DFT results

We ran SOGGA on ZrNi₄Sb (F4̄3m) (+2.4% (001) biaxial strain) and found that its net magnetic moment is 0.15 μB/atom. In the lab, unstrained Mn4N (Pm-3m) shows a saturation moment per atom of 0.2 μB (0 K). When tetramanganese nitride (Pm3̄m) (+1.5% (110) biaxial strain) is calculated with LDA, the net magnetic moment is 0.32 μB/atom. We ran PBEsol on MnCo₇ (Fm3̄m) (pressurized to 3 GPa) and found that its net magnetic moment is 1.42 μB/atom. When La₆IrO₁₂ (R3̄) (+3% (0001) biaxial strain) is calculated with PBEsol+SOC, the net magnetic moment is 0.14 μB/atom.